monoclinic hafnia (P2$_{1}$/c), La atom occupying a Hf lattice site paired with the O vacancy, charge +2, spin 1/2, on the O site with 3 Hf at a mean 2.08 Å, about C1 symmetry, nucleus: O with 3 Hf at 2.13 to 2.59 Å and 1 O at 2.39 Å, with the most spin by HSE06 -> principal ¹⁷O hyperfine value (smallest in size) 58.5 MHz, principal ¹⁷O hyperfine value (middle in size) 61.3 MHz, principal ¹⁷O hyperfine value (largest in size) -270 MHz, core-polarization part of the isotropic ¹⁷O hyperfine coupling 95.1 MHz
alpha-quartz SiO2 (P3221), vacancy of Si next to interstitial Li, charge -2, spin 1/2, about C1 symmetry, nucleus: O with 2 Si at 1.60 to 1.65 Å, 4.83 Å from the atom with the most spin by HSE06 (remark: HSE06, which gave the structure, may spread the hole too far) -> principal ¹⁷O hyperfine value (smallest in size) -1.75 MHz, principal ¹⁷O hyperfine value (middle in size) -1.88 MHz, principal ¹⁷O hyperfine value (largest in size) -7.88 MHz, core-polarization part of the isotropic ¹⁷O hyperfine coupling 1.48 MHz